crystal & space group & case & functional & remark & result \\
\hline
SiO2 on 4H-SiC(1-100) & - & Si atom (bonded to 4 O at 1.57 to 1.71 Å; 3.2 Å from the defect's centre; 2.0 Å into the amorphous SiO2 from the interface) at a Si dangling bond (backed by three C) (charge +1; 0.6 Å into the 4H-SiC from the interface) in a stack & r²SCAN ΔSCF on HSE06 geometries & atoms' shifts narrowly missed their lab check; one small model of the interface; the frozen core made Si's shifts 12% too large in test molecules & Si 2p core-level shift relative to the same atom in the defect-free structure 1.24 eV \\
SiO$_2$ film on the Si(111) substrate & - & Si atom (bonded to 4 O at 1.59 to 1.65 Å; 4.0 Å from the defect's centre; 2.2 Å into the amorphous SiO2 from the interface) at an O dangling bond (backed by one Si) (charge +1; 4.2 Å into the amorphous SiO2 from the interface) in a stack & r²SCAN ΔSCF on HSE06 geometries & atoms' shifts narrowly missed their lab check; one small model of the interface; atoms move off their sites; the defect has rebonded away from its first site; a final state kept from drawing electrons into an empty level; the frozen core made Si's shifts 12% too large in test molecules; includes this model's interface dipole; not converged with the cell's size & Si 2p core-level binding-energy shift ΔE$_B$ from the average peak position inside the pristine silicon 4.08 eV \\
4H-SiC & - & Be dopant on a C site, 4H polytype, charge -2, on the C site with 4 Si at 1.89 Å, atom: Si with 3 C at 1.91 to 1.92 Å and 1 Be at 1.95 Å, 1.9 Å from the defect & PBEsol ΔSCF on r²SCAN geometries & such values missed their lab check; metastable, as the same atoms form a lower defect; the frozen core may make Si's shifts 10 to 20% too large & ΔE$_B$(Si 2p) relative to the same site in the perfect lattice -2.09 eV; Si 2p core-level binding energy shift relative to the average over Si sites in the perfect crystal -2.07 eV \\
monoclinic HfO$_2$(001)/amorphous SiO$_2$ stack & - & Si atom (bonded to 1 H at 1.50 Å and 3 O at 1.61 to 1.63 Å; bonded to the added H; 1.1 Å into the amorphous SiO2 from the interface) at interstitial H (charge -1; 0.5 Å into the amorphous SiO2 from the interface) in a stack & HSE06 ΔSCF & atoms' shifts narrowly missed their lab check; one small model of the interface; the frozen core made Si's shifts 12% too large in test molecules & Si 2p core-level shift relative to the same atom in the defect-free structure -0.85 eV \\
HfO$_2$-on-SiO$_2$ bilayer on Si(001), structural model 2 & - & Si atom (bonded to 1 F at 1.59 Å, 1 O at 1.63 Å and 2 Si at 2.32 to 2.33 Å; bonded to the added F; 0.6 Å into the Si from the Si/SiO2 interface at the channel's lower face) at a Si dangling bond (backed by two Si and one O) with added F (charge 0; at the Si/SiO2 interface at the channel's lower face) in a stack & HSE06 ΔSCF & atoms' shifts narrowly missed their lab check; one small model of the interface; the frozen core made Si's shifts 12% too large in test molecules & Si 2p core-level shift relative to the same atom in the defect-free structure 0.84 eV \\
orthorhombic-phase (100) Hf$_{0.5}$Zr$_{0.5}$O$_2$ on top of a-SiO$_2$ & - & Si atom (bonded to 4 O at 1.58 to 1.69 Å; 2.7 Å from the defect's centre; 1.0 Å into the amorphous SiO2 from the interface) at an O vacancy with added H (charge +1; 0.4 Å into the orthorhombic Hf0.5Zr0.5O2 from the interface) in a stack & r²SCAN ΔSCF on HSE06 geometries & atoms' shifts narrowly missed their lab check; one small model of the interface; the alloy is an ordered stand-in; includes a wider rearrangement of the stack; the frozen core made Si's shifts 12% too large in test molecules & Si 2p chemical shift from the average binding energy in the bulk-like region of the amorphous SiO$_2$ in the absence of the defect 0.41 eV \\
HfO$_2$/SiO$_2$ on strained Si$_{0.75}$Ge$_{0.25}$(001) lattice-matched in plane to Si & - & Si atom (bonded to 1 H at 1.46 Å and 3 O at 1.63 Å; bonded to the added H; 2.1 Å into the amorphous SiO2 from the Si0.75Ge0.25/SiO2 interface at the channel's lower face) at interstitial H (charge -1; 2.0 Å into the amorphous SiO2 from the Si0.75Ge0.25/SiO2 interface at the channel's lower face) in a stack & r²SCAN ΔSCF on HSE06 geometries & atoms' shifts narrowly missed their lab check; one small model of the interface; the alloy is an ordered stand-in; atoms move off their sites; the frozen core made Si's shifts 12% too large in test molecules & Si 2p core-level shift relative to the same atom in the defect-free structure -1.48 eV \\
monoclinic ZrO$_2$ & No. 14 & Cl dopant on an O site neighboring a Si dopant on a Zr site, charge -1, on the O site with 3 Zr at 2.05 to 2.16 Å, atom: Si with 3 O at 1.68 to 1.78 Å, part of the defect & PBEsol ΔSCF on r²SCAN geometries & such values missed their lab check; the frozen core may make Si's shifts 10 to 20% too large & Si 2p XPS chemical shift vs. Si on the Zr site (q = 0) -1.69 eV \\
SiO$_2$ on strained Si$_{0.75}$Ge$_{0.25}$(001) lattice-matched in plane to Si & - & Si atom (bonded to 3 O at 1.61 to 1.65 Å and 1 Si at 2.52 Å; 1.3 Å from the defect's centre; 5.6 Å into the amorphous SiO2 from the other interface) at an O vacancy (charge 0; 5.6 Å into the amorphous SiO2 from the interface) in a stack & PBEsol ΔSCF on HSE06 geometries & atoms' shifts narrowly missed their lab check; one small model of the interface; the alloy is an ordered stand-in; the frozen core made Si's shifts 12% too large in test molecules & Si 2p core-level shift relative to the same atom in the defect-free structure -0.63 eV; initial-state Si 2p binding energy shift relative to the same atom in the defect-free structure -0.02 eV; final-state (screening) contribution to the Si 2p binding energy shift relative to the same atom in the defect-free structure -0.61 eV \\